DFT results

TaWMo2N4 [Pmm2] was studied in PET-MAD-S 1.6 (machine-learned potential), where its bulk modulus K equals 276 GPa.

Within HSE06 hybrid DFT, TaNb2 [Cmcm] is found to have a bulk modulus K of 189 GPa.

Within r2SCAN meta-GGA, TiPdSi [F-43m] is found to have a bulk modulus K of 158 GPa.

Within MACE-MPA-0 (machine-learned potential), Ti4AuAg [P4/mmm] is found to have a bulk modulus K of 128 GPa.

Within PET-MAD-S 1.6 (machine-learned potential), LuRhPtAu [Pmmm] is found to have a bulk modulus K of 162 GPa.

Within SevenNet-l3i5 (machine-learned potential), TaRuIrCo [Pmmm, No. 47] is found to have a bulk modulus K of 273 GPa.

Within DFT (PBEsol), WMoAl2 [Pm, No. 6] is found to have a bulk modulus K of 196 GPa.

Within DFT (PBEsol), LiZn2GaSe4 [I-42m, No. 121] is found to have a bulk modulus K of 51 GPa.

Within HSE06 hybrid DFT, Pt5AlSn [P4/mmm, No. 123] is found to have a bulk modulus K of 201 GPa.

BiCuO2 [P63/mmc, No. 194] was studied in DFT-LDA, where its bulk modulus K equals 116 GPa.

Sr2N2F [C2/c, No. 15] was studied in DFT (PBEsol), where its bulk modulus K equals 56 GPa.

HfZr3Au2 [P4mm] was studied in HSE06 hybrid DFT, where its bulk modulus K equals 130 GPa.

Within SevenNet-l3i5 (machine-learned potential), Ru8Ga [I4/mmm, No. 139] is found to have a bulk modulus K of 290 GPa.

Hg2SiTe4 [I-42m, No. 121] was studied in DFT-LDA, where its bulk modulus K equals 30 GPa.

BaGe2O3 [Imma, No. 74] was studied in DFT (PBEsol), where its bulk modulus K equals 44 GPa.

MgAg2Te2 [P-3m1, No. 164] was studied in PET-OMAD-S (machine-learned potential), where its bulk modulus K equals 54 GPa.

Within MACE-MPA-0+D3(BJ) (machine-learned potential), Sc2SSeH2 [P-3m1] is found to have a bulk modulus K of 107 GPa.

W5Pt [Cmmm, No. 65] was studied in DFT (PBEsol), where its bulk modulus K equals 316 GPa.

Within r2SCAN meta-GGA, InAlSe2 [P-1, No. 2] is found to have a bulk modulus K of 17 GPa.

MgLaSn [I4/mmm, No. 139] was studied in DFT (PBEsol), where its bulk modulus K equals 55 GPa.

Sc2AuGa3 [P3m1] was studied in DFT (PBEsol), where its bulk modulus K equals 98 GPa.

Within PET-OMat-S (machine-learned potential), CdBe3Te4 [Pmm2, No. 25] is found to have a bulk modulus K of 49 GPa.

Within DFT (PBEsol), VPd7 [Fm-3m, No. 225] is found to have a bulk modulus K of 200 GPa.

Within PET-OMAD-S (machine-learned potential), LuZrGe [P4/nmm] is found to have a bulk modulus K of 84 GPa.

Mg5S4Se [I4/mmm] was studied in PET-OMAD-S (machine-learned potential), where its bulk modulus K equals 71 GPa.

Na3TaSe3S [Cm] was studied in HSE06 hybrid DFT, where its bulk modulus K equals 21 GPa.

Within r2SCAN meta-GGA, Mg3ZnSeTe3 [Cm, No. 8] is found to have a bulk modulus K of 42 GPa.

Within MACE-MPA-0 (machine-learned potential), Ca6HfSe8 [Fm-3m, No. 225] is found to have a bulk modulus K of 42 GPa.

AlAsGeSe [P3m1, No. 156] was studied in optB88-vdW, where its bulk modulus K equals 32 GPa.

When KN3 (I4/mcm) is measured, the bulk modulus is 18.6 GPa. KN3 [R-3m] was studied in PET-OMAD-S (machine-learned potential), where its bulk modulus K equals 17 GPa.

LaNiGe [P-6m2, No. 187] was studied in DFT (PBEsol), where its bulk modulus K equals 95 GPa.

Within PET-OMat-S (machine-learned potential), W3VC2N2 [R-3m, No. 166] is found to have a bulk modulus K of 310 GPa.